CoNi5O6 (P-3m1) by AM05 -> N(E) within ~0.4 eV of EF 0.409 states/eV per atom, degree of spin polarisation around EF -40.76 %, largest atomic spin magnetic moment 2.295 μB